At the r²SCAN level, NaO3W [No. 221] shows a shear modulus of 114 GPa and a Young's modulus of 294 GPa.
At the r2SCAN+rVV10 level, Al8Cr4Sm [No. 139] shows a shear modulus of 87 GPa and a Young's modulus of 203 GPa.
At the r²SCAN level, Ge2Hf2Ni [No. 12] shows a shear modulus of 82 GPa and a Young's modulus of 210 GPa.
According to r²SCAN, BiNi15Si24 [No. 156] has a shear modulus of 62 GPa and a Young's modulus of 165 GPa.
According to r2SCAN+U, BaCoTeO6 [P312] has a shear modulus of 46 GPa and a Young's modulus of 120 GPa.
At the r2SCAN+rVV10 level, Sm2Te3 [No. 62] shows a shear modulus of 30 GPa and a Young's modulus of 76 GPa.
At the r²SCAN level, GaO4ScZn [No. 11] shows a shear modulus of 62 GPa and a Young's modulus of 165 GPa.
At the r2SCAN+rVV10 level, LaN2Sr2 [No. 166] shows a shear modulus of 14 GPa and a Young's modulus of 38 GPa.
At the r²SCAN level, CNTh2 [No. 166] shows a shear modulus of 89 GPa and a Young's modulus of 226 GPa.
According to r2SCAN+rVV10, CdHg2S3 [No. 36] has a shear modulus of 14 GPa and a Young's modulus of 39 GPa.
According to r²SCAN, MoSiZr [No. 62] has a shear modulus of 107 GPa and a Young's modulus of 269 GPa.
At the GGA-PBEsol level, Au3Zr2 [No. 129] shows a shear modulus of 58 GPa and a Young's modulus of 156 GPa.
At the GGA-PBEsol level, BiGdSr [No. 139] shows a shear modulus of 23 GPa and a Young's modulus of 56 GPa.
According to r²SCAN, MnNiAs [F-43m] has a shear modulus of 50 GPa and a Young's modulus of 132 GPa.
At the r²SCAN level, K2MgO4Sn [No. 82] shows a shear modulus of 21 GPa and a Young's modulus of 55 GPa.
According to r²SCAN, HfNb6Mo2 [C2/m] has a shear modulus of 38 GPa and a Young's modulus of 107 GPa.